Computed values

Compound & Symmetry & Theory & Result \\
\hline
MnCu$_{3}$KS$_{4}$ & #215 & PBEsol & a 5.684 angstrom; crystal density 3.734 g/cm3; average nearest-neighbor distance ⟨d$_{NN}$⟩ 2.298 angstrom; minimum distance from Mn to its nearest neighbors 2.158 angstrom; maximum distance from Mn to its first-shell neighbors 2.158 angstrom \\
AlFe$_{2}$Mo & #139 & PBE & a 4.193 angstrom; unit cell dimension c 5.754 angstrom; crystal density 7.700 g/cm3; average nearest-neighbor distance ⟨d$_{NN}$⟩ 2.543 angstrom; minimum distance from Mo to its nearest neighbors 2.543 angstrom; maximum distance from Mo to its first-shell neighbors 2.543 angstrom \\